{"compound": "low-density amorphous InGaZnO4 (5.53 g/cm³)", "system": "nearest metal to an H on metal at interstitial H (charge -1)", "method": "HSE06 ΔSCF on r2SCAN geometries", "remark": "not checked against measurements; a learned potential made the glass; without the cell's charged background, about 0.2 eV higher per unit of positive charge; some sites include a lasting rearrangement of the glass; most sites probably have a lower form", "core-level In 3d binding-energy shift (relative to its element's mean in the defect-free film, mean over 9 sites where that is In) [eV]": -0.25, "core-level In 3d binding-energy shift (relative to its element's mean in the defect-free film, lowest of 9 sites where that is In) [eV]": -0.73, "core-level In 3d binding-energy shift (relative to its element's mean in the defect-free film, highest of 9 sites where that is In) [eV]": 0.00, "core-level In 3d binding-energy shift (relative to its element's mean in the defect-free film, mean over the 5 sites where it's bonded to 4 O and 1 H) [eV]": -0.23, "core-level In 3d binding-energy shift (relative to its element's mean in the defect-free film, mean over the 4 sites where it's bonded to 5 O and 1 H) [eV]": -0.28, "core-level Zn 2p binding-energy shift (relative to its element's mean in the defect-free film, mean over 15 sites where that is Zn) [eV]": -0.10}